1. rhombohedral B2Cr (space group R-3m), (11-20) face, 7.2-Å-thick slab: MACE-MPA-0 (machine-learned potential) surface energy 2.90 J/m2
2. Y4CuIn (space group P21/m): r2SCAN meta-GGA formation energy -0.31 eV/atom
3. ZrMoN2 (space group P-6m2), P substituting for N (next to 3 Mo and 2 Zr), 1 in 16: DFT (PBEsol) density of states within about 0.4 eV of the Fermi level 0.453 states/eV per atom
4. trigonal AsOsZr (space group P31m), Sb at the As position (next to 6 Os and 3 Zr), 1 out of 9: DFT-LDA (remark: doubtful: it includes the strain energy of another functional's geometry) substitution energy 1.12 eV